Computed values

Within r2SCAN+U+rVV10, Rb3Mo2Cl9 in P63/mmc is found to have an rms thermal displacement of Rb atoms parallel to c at 298 K of 0.191 Å, an rms thermal displacement of Rb atoms normal to the c axis at 298 K of 0.177 Å, an rms thermal displacement of Mo atoms parallel to c at 298 K of 0.142 Å, an rms thermal displacement of Mo atoms normal to the c axis at 298 K of 0.122 Å, an rms thermal displacement of Cl atoms parallel to c at 298 K of 0.171 Å and an rms thermal displacement of Cl atoms normal to the c axis at 298 K of 0.160 Å. ScPtCa₂O₆ in P2₁/c, No. 14 was studied in r²SCAN, where its Ca a-axis RMS displacement at 298 K equals 0.084 Å, its square root of the b-axis mean-square displacement of Ca at 298 K equals 0.080 Å, its rms thermal displacement of Ca atoms parallel to c at 298 K equals 0.087 Å, its Pt a-axis RMS displacement at 298 K equals 0.051 Å, its square root of the b-axis mean-square displacement of Pt at 298 K equals 0.049 Å and its rms thermal displacement of Pt atoms parallel to c at 298 K equals 0.050 Å. RuSc₂BiO₈ in Cmmm, No. 65 was studied in r²SCAN, where its Bi a-axis RMS displacement at 298 K equals 0.058 Å, its square root of the b-axis mean-square displacement of Bi at 298 K equals 0.075 Å, its rms thermal displacement of Bi atoms parallel to c at 298 K equals 0.053 Å, its Sc a-axis RMS displacement at 298 K equals 0.074 Å, its square root of the b-axis mean-square displacement of Sc at 298 K equals 0.069 Å and its rms thermal displacement of Sc atoms parallel to c at 298 K equals 0.061 Å. Within r²SCAN, 24R-SiC in R3m is found to have an rms thermal displacement of Si atoms parallel to c at 298 K of 0.049 Å, an rms thermal displacement of Si atoms normal to the c axis at 298 K of 0.049 Å, an rms thermal displacement of C atoms parallel to c at 298 K of 0.054 Å and an rms thermal displacement of C atoms normal to the c axis at 298 K of 0.054 Å. SnCa₂Se₃ in P3̄m1, No. 164 was studied in r2SCAN+rVV10, where its rms thermal displacement of Ca atoms parallel to c at 298 K equals 0.101 Å, its rms thermal displacement of Ca atoms normal to the c axis at 298 K equals 0.095 Å, its rms thermal displacement of Sn atoms parallel to c at 298 K equals 0.139 Å, its rms thermal displacement of Sn atoms normal to the c axis at 298 K equals 0.123 Å, its rms thermal displacement of Se atoms parallel to c at 298 K equals 0.097 Å and its rms thermal displacement of Se atoms normal to the c axis at 298 K equals 0.095 Å. CoTeO₃ in Pnma, No. 62 was studied in r2SCAN+U, where its O a-axis RMS displacement at 298 K equals 0.089 Å, its square root of the b-axis mean-square displacement of O at 298 K equals 0.083 Å and its rms thermal displacement of O atoms parallel to c at 298 K equals 0.086 Å. MnHo₆Te₂ in P6̄2m, No. 189 was studied in r2SCAN+rVV10, where its rms thermal displacement of Ho atoms parallel to c at 298 K equals 0.095 Å, its rms thermal displacement of Ho atoms normal to the c axis at 298 K equals 0.087 Å, its rms thermal displacement of Mn atoms parallel to c at 298 K equals 0.083 Å, its rms thermal displacement of Mn atoms normal to the c axis at 298 K equals 0.113 Å, its rms thermal displacement of Te atoms parallel to c at 298 K equals 0.093 Å and its rms thermal displacement of Te atoms normal to the c axis at 298 K equals 0.087 Å. PrKSiSe₄ in P2₁, No. 4 was studied in r2SCAN+rVV10, where its K a-axis RMS displacement at 298 K equals 0.182 Å, its square root of the b-axis mean-square displacement of K at 298 K equals 0.191 Å, its rms thermal displacement of K atoms parallel to c at 298 K equals 0.134 Å, its Pr a-axis RMS displacement at 298 K equals 0.107 Å, its square root of the b-axis mean-square displacement of Pr at 298 K equals 0.119 Å and its rms thermal displacement of Pr atoms parallel to c at 298 K equals 0.115 Å. Within r²SCAN, Sr2Ni2ZrS5 in C2/m is found to have a Sr a-axis RMS displacement at 298 K of 0.101 Å, a square root of the b-axis mean-square displacement of Sr at 298 K of 0.085 Å, an rms thermal displacement of Sr atoms parallel to c at 298 K of 0.126 Å, a Ni a-axis RMS displacement at 298 K of 0.100 Å, a square root of the b-axis mean-square displacement of Ni at 298 K of 0.099 Å and an rms thermal displacement of Ni atoms parallel to c at 298 K of 0.091 Å. WAlB in Cmcm was studied in r²SCAN, where its W a-axis RMS displacement at 298 K equals 0.045 Å, its square root of the b-axis mean-square displacement of W at 298 K equals 0.047 Å, its rms thermal displacement of W atoms parallel to c at 298 K equals 0.044 Å, its Al a-axis RMS displacement at 298 K equals 0.066 Å, its square root of the b-axis mean-square displacement of Al at 298 K equals 0.059 Å and its rms thermal displacement of Al atoms parallel to c at 298 K equals 0.067 Å. CaCu2O3 in Pmmn was studied in r²SCAN, where its Ca a-axis RMS displacement at 298 K equals 0.089 Å, its square root of the b-axis mean-square displacement of Ca at 298 K equals 0.105 Å, its rms thermal displacement of Ca atoms parallel to c at 298 K equals 0.100 Å, its Cu a-axis RMS displacement at 298 K equals 0.074 Å, its square root of the b-axis mean-square displacement of Cu at 298 K equals 0.088 Å and its rms thermal displacement of Cu atoms parallel to c at 298 K equals 0.109 Å. Co₃B₇O₁₃I in R3c, No. 161 was studied in r2SCAN+U, where its rms thermal displacement of Co atoms parallel to c at 298 K equals 0.077 Å, its rms thermal displacement of Co atoms normal to the c axis at 298 K equals 0.079 Å, its rms thermal displacement of B atoms parallel to c at 298 K equals 0.065 Å, its rms thermal displacement of B atoms normal to the c axis at 298 K equals 0.059 Å, its rms thermal displacement of O atoms parallel to c at 298 K equals 0.066 Å and its rms thermal displacement of O atoms normal to the c axis at 298 K equals 0.062 Å. MnP4 in Cc was studied in r²SCAN, where its Mn a-axis RMS displacement at 298 K equals 0.050 Å, its square root of the b-axis mean-square displacement of Mn at 298 K equals 0.048 Å, its rms thermal displacement of Mn atoms parallel to c at 298 K equals 0.051 Å, its P a-axis RMS displacement at 298 K equals 0.057 Å, its square root of the b-axis mean-square displacement of P at 298 K equals 0.059 Å and its rms thermal displacement of P atoms parallel to c at 298 K equals 0.061 Å. Al₃LaCaO₇ in Cmm2, No. 35 was studied in r²SCAN, where its Al a-axis RMS displacement at 298 K equals 0.070 Å, its square root of the b-axis mean-square displacement of Al at 298 K equals 0.070 Å, its rms thermal displacement of Al atoms parallel to c at 298 K equals 0.070 Å, its O a-axis RMS displacement at 298 K equals 0.102 Å, its square root of the b-axis mean-square displacement of O at 298 K equals 0.104 Å and its rms thermal displacement of O atoms parallel to c at 298 K equals 0.084 Å. Within r²SCAN, NbNiB in Cmcm is found to have a B a-axis RMS displacement at 298 K of 0.062 Å, a square root of the b-axis mean-square displacement of B at 298 K of 0.065 Å and an rms thermal displacement of B atoms parallel to c at 298 K of 0.057 Å. Within r2SCAN+U, Sr₂MnO₆H₆ in P2₁/c, No. 14 is found to have a Sr a-axis RMS displacement at 298 K of 0.102 Å, a square root of the b-axis mean-square displacement of Sr at 298 K of 0.092 Å, an rms thermal displacement of Sr atoms parallel to c at 298 K of 0.105 Å, a Mn a-axis RMS displacement at 298 K of 0.101 Å, a square root of the b-axis mean-square displacement of Mn at 298 K of 0.094 Å and an rms thermal displacement of Mn atoms parallel to c at 298 K of 0.096 Å. Within r²SCAN, Ba2YCu3O7 in Pmmm is found to have a Ba a-axis RMS displacement at 298 K of 0.078 Å, a square root of the b-axis mean-square displacement of Ba at 298 K of 0.075 Å, an rms thermal displacement of Ba atoms parallel to c at 298 K of 0.081 Å, an Y a-axis RMS displacement at 298 K of 0.066 Å, a square root of the b-axis mean-square displacement of Y at 298 K of 0.067 Å and an rms thermal displacement of Y atoms parallel to c at 298 K of 0.071 Å. Within r²SCAN, Ca2P2O7·2H2O in P-1 is found to have a Ca a-axis RMS displacement at 298 K of 0.085 Å, a square root of the b-axis mean-square displacement of Ca at 298 K of 0.097 Å, an rms thermal displacement of Ca atoms parallel to c at 298 K of 0.092 Å, a H a-axis RMS displacement at 298 K of 0.166 Å, a square root of the b-axis mean-square displacement of H at 298 K of 0.168 Å and an rms thermal displacement of H atoms parallel to c at 298 K of 0.171 Å. MgCu₂SiSe₄ in I4̄2m, No. 121 was studied in r²SCAN, where its rms thermal displacement of Se atoms parallel to c at 298 K equals 0.101 Å and its rms thermal displacement of Se atoms normal to the c axis at 298 K equals 0.102 Å. Within r²SCAN, HgMgSi₂As₄ in I4̄, No. 82 is found to have an rms thermal displacement of Mg atoms parallel to c at 298 K of 0.128 Å, an rms thermal displacement of Mg atoms normal to the c axis at 298 K of 0.114 Å, an rms thermal displacement of Hg atoms parallel to c at 298 K of 0.150 Å, an rms thermal displacement of Hg atoms normal to the c axis at 298 K of 0.136 Å, an rms thermal displacement of Si atoms parallel to c at 298 K of 0.091 Å and an rms thermal displacement of Si atoms normal to the c axis at 298 K of 0.092 Å. Within r²SCAN, Hf₃InF₁₅ in R3̄c, No. 167 is found to have an rms thermal displacement of In atoms parallel to c at 298 K of 0.074 Å, an rms thermal displacement of In atoms normal to the c axis at 298 K of 0.067 Å, an rms thermal displacement of Hf atoms parallel to c at 298 K of 0.055 Å, an rms thermal displacement of Hf atoms normal to the c axis at 298 K of 0.062 Å, an rms thermal displacement of F atoms parallel to c at 298 K of 0.105 Å and an rms thermal displacement of F atoms normal to the c axis at 298 K of 0.109 Å. Within r²SCAN, ScPdZnO₄ in C2/c, No. 15 is found to have a Sc a-axis RMS displacement at 298 K of 0.071 Å, a square root of the b-axis mean-square displacement of Sc at 298 K of 0.076 Å, an rms thermal displacement of Sc atoms parallel to c at 298 K of 0.079 Å, an O a-axis RMS displacement at 298 K of 0.075 Å, a square root of the b-axis mean-square displacement of O at 298 K of 0.076 Å and an rms thermal displacement of O atoms parallel to c at 298 K of 0.077 Å. Within r2SCAN+rVV10, MnPS3 in C2/m is found to have a S a-axis RMS displacement at 298 K of 0.099 Å, a square root of the b-axis mean-square displacement of S at 298 K of 0.099 Å and an rms thermal displacement of S atoms parallel to c at 298 K of 0.123 Å. PdEu₂H₄ in Pnma, No. 62 was studied in r²SCAN, where its H a-axis RMS displacement at 298 K equals 0.201 Å, its square root of the b-axis mean-square displacement of H at 298 K equals 0.191 Å and its rms thermal displacement of H atoms parallel to c at 298 K equals 0.198 Å.